First-principles data

Q: What does BEEF-vdW give for KLaSe2 in P6_3/mmc?
A: The B0 is 31 GPa.

Q: What does MACE-MPA-0 (machine-learned potential) give for BaAgGe3 in I4mm (remark: without LO-TO splitting)?
A: The top zone-centre optical mode is 166 1/cm.

Task: estimate the PET-OMAD-S (machine-learned potential) result for Sr2AuO2F in R-3m.
Answer: lowest zone-center optical phonon frequency (negative if imaginary) 57.22 1/cm

Q: What does DD-RSH-CAM give for Sc5GaN6 in Pmmm?
A: The calculated Eg is 1.53 eV.

Q: What does HSE06 give for Cd5Sn3Se8 in R-3m (+3% biaxial (0001) strain at constant perpendicular cell length)?
A: The density of states N(E) averaged over approximately EF ± 0.4 eV is 0.130 states/eV per atom, the E_strain is 18.12 meV per atom and the average of the two in-plane principal stresses (tension taken as positive) is 3.697 GPa.

Task: estimate the r2SCAN result for Co3Al2 in R-3m.
Answer: average volume per atom 12.8 Å³/atom

Q: What does PBEsol give for AlHfBi in P4/nmm (fixed MgHfBi cell)?
A: The lowest zone-center optical phonon frequency (negative if imaginary) is 54.25 1/cm.

Q: What does r²SCAN+rVV10+SOC give for Sn3TeS3Se2 in P3m1?
A: The average volume per atom is 25.6 Å³/atom.